Calculated properties

Task: estimate the r2SCAN+rVV10 result for wurtzite-structure GaN with 8.33% of its cation sites occupied by Y ((0001) film, 0% epitaxial strain, one Ga44Y4N48 SQS supercell) (remark: not checked against measurements).
Answer: static dielectric constant perpendicular to c at fixed strain 10.12 and εzz (static, z ∥ c) at constant strain 11.57

Q: What does LAK on r2SCAN geometries give for a Zn atom (bonded to 4 O; 2.87 Å from the defect) at an O vacancy holding two H (charge +2; as one H on metal and a hydroxyl; the missing O was bonded to 1 In, 1 Ga and 1 Zn; nearest metals Zn at 1.7 Å, Ga at 2.0 Å, In at 2.8 Å, Zn at 3.3 Å and Zn at 3.3 Å) in amorphous multicomponent oxide with In, Ga and Zn cations in a mole ratio of 5:1:6 (remark: such values missed their lab check; a learned potential made the glass)?
A: The electric quadrupole interaction constant C_Q(⁶⁷Zn) is 30.4 MHz.

Task: estimate the r²SCAN result for an O atom (bonded to 1 In and 2 Ga; 2.85 Å from the defect) at interstitial H (charge +1; as a hydroxyl; nearest metals Ga at 2.3 Å, Zn at 2.4 Å, Ga at 2.7 Å, Zn at 2.9 Å and Ga at 3.6 Å) in amorphous In-Ga-Zn oxide (In:Ga:Zn = 1:1:2) (remark: such values missed their lab check; a learned potential made the glass).
Answer: nuclear quadrupole coupling constant C_Q of ¹⁷O 5.96 MHz and EFG asymmetry parameter η 0.17

Task: estimate the HSE06-D3(BJ)//r2SCAN+rVV10 result for the reaction Ru(tmm)(CO)3 → Ru(tmm)(CO)2* + CO (Ru(tmm)(CO)3 = tricarbonyl(trimethylenemethane)ruthenium) at a full inhibitor layer of acetylacetone (enol) (bound by Hacac + OH* → C5H7O2* + H2O; 2.8 per nm²) on wurtzite-structure (B4) CoO(0001) with 5.7 bridging OH per nm², standing in for the native oxide of cobalt (supercell area of 1.40 nm²) (remark: not checked against measurements).
Answer: ΔE_rxn (separated reactants → adsorbed products) 1.56 eV and reaction energy to the fully separated products, referenced to the separated reactants 1.70 eV

Q: What does RPBE//r2SCAN+rVV10 give for the reaction Sn(NMe2)* + F* + HNMe2(g) → Sn(NMe2)2* + HF(g) at a top Sn atom (originally bonded to 6 F) on SnF4(001) (1.65 nm² cell) (remark: not checked against measurements; a state may be metastable)?
A: The ligand uptake energy (negative = exothermic) is 1.15 eV.

Q: What does HSE06 give for C on Si's site next to O on N's site in beta-Si3N4 in P63/m (charge 0, spin 1/2, on the N site with 3 Si at a mean 1.73 Å, about Cs symmetry, nucleus: N with 1 C at 1.44 Å and 2 Si at 1.77 Å, 1.44 Å from the atom with the most spin) (remark: the sign means little, as η is near 1)?
A: The CQ(¹⁴N) is -3.00 MHz and the EFG asymmetry parameter η is 0.95.

Task: estimate the HSE06 result for a substitutional chromium impurity at the hafnium site in ordered Hf0.5Zr0.5O2 in No. 2 (atomically ordered alloy).
Answer: nearest-neighbor Cr-O distance (charge state -1) 1.92 angstrom, off-centre displacement of the Cr atom at charge -1 0.26 angstrom, nearest-neighbor Cr-O distance (charge state -2) 1.97 angstrom and off-centre displacement of the Cr atom at charge -2 0.53 angstrom

Task: estimate the PBE0-D3(BJ)//ωB97X-D3(BJ) result for CFCl2⁻ formation by electron attachment to gas-phase CFCl2Br with loss of a neutral bromine atom (remark: not checked against measurements).
Answer: reaction threshold energy from thermochemistry at 0 K 0.59 eV

Task: estimate the RPBE-D3(0) on r2SCAN+rVV10 geometries result for one Cl2 molecule on free-standing graphene with a ten-atom hole (two fused rings) whose 8 rim atoms each carry one H (remark: r2SCAN+rVV10 missed its lab check on the few such cases measured; the molecule can also react with the sheet).
Answer: ΔE_ads in the physisorption well (negative when bound) -0.450 eV

Q: What does BEEF-vdW on rev-vdW-DF2 geometries give for an ordered monolayer of the phosphonic acid C10H6F17O3P (R-PO(OH)2 → RPO3H* + ½ H2, R = 1H,1H,2H,2H-perfluorodecyl) on clean Au(111) (grafting density 2.75 molecules/nm², 1 per simulation cell) (remark: not checked against measurements; without the herringbone reconstruction)?
A: The grafting energy per molecule from the vapour onto the ungrafted surface (favourable when negative) is -0.86 eV and the φ (uncoated substrate) is 5.37 eV.

Q: What does r2SCAN molecular dynamics give for one impact of a neutral 25 eV Ne atom on GaN(0001), with three Cl for every four top Ga atoms (incidence along the surface normal, impact parameter 1.42 Å with respect to Cl at height 1.8 Å and 0.16 Å with respect to Ga at depth 0.1 Å, surface temperature 0 K, depth counted downward from the top host atom) (remark: one trajectory, not a mean)?
A: The projectile KE after 28.7 fs is 13.63 eV, the projectile KE after 33.6 fs is 8.69 eV, the projectile KE after 44.5 fs is 4.80 eV, the projectile KE after 68.6 fs is 7.81 eV, the projectile KE after 91.6 fs is 8.92 eV and the projectile KE after 105.5 fs is 9.20 eV.

Q: What does HSE06-D3(BJ)//r2SCAN+rVV10 give for MoCl5 adsorbed on a full inhibitor layer of aniline (bound by aniline → C6H6N* + H*; 1.7 per nm²) on HfO2 (amorphous, bare surface) (supercell area of 1.19 nm²) (remark: not checked against measurements; includes a rearrangement of the surface; one patch of a glass that a learned potential made)?
A: The molecular adsorption energy (negative if bound) is -2.78 eV.

Task: estimate the ωB97M-V//ωB97X-D3(BJ) result for gaseous LaCl2(NEtMe) (name: dichloro(ethylmethylamido)lanthanum).
Answer: cation relaxation energy (E_relaxed − E_neutral geometry) -0.77 eV and anion relaxation energy (E_relaxed − E_neutral geometry) -0.08 eV

Q: What does harmonic transition-state theory on RPBE//rev-vdW-DF2 give for the reaction CHCCHCHCHC* → CHCCH* + CHCHC* on Rh(211)?
A: The log10 kf(200 °C) in s⁻¹ is -1.0, the log10 kf(300 °C) in s⁻¹ is 1.5, the log10 kf(400 °C) in s⁻¹ is 3.3 and the log10 kb (s⁻¹ per site, unit coverages) at 300 °C is 0.8.

Task: estimate the PBEsol on rescaled r2SCAN geometries result for a free-standing 0.79 nm thick (101) film of Al3Ti in I4/mmm (D022 structure, 9 atomic layers, both faces Al-terminated and cut 0.87 Å above the next Al layer, 300 K, current along [010]) (remark: not checked against measurements).
Answer: ballistic conductance per unit width at E − EF = -0.2 eV 6.04 G₀/nm, ballistic conductance per unit width at E − EF = -0.1 eV 4.88 G₀/nm, ballistic conductance per unit width at E − EF = +0.1 eV 3.75 G₀/nm and ballistic conductance per unit width at E − EF = +0.2 eV 3.31 G₀/nm

Task: estimate the r²SCAN result for wurtzite ZnO with Mg on 25% of the cation sites, with the dopants confined to every second basal plane (stress-free, Zn36Mg12O48 cell, uniform polarization reversal through the layered hexagonal structure).
Answer: spontaneous polarisation along c, taken as half the switched charge 82.7 μC/cm2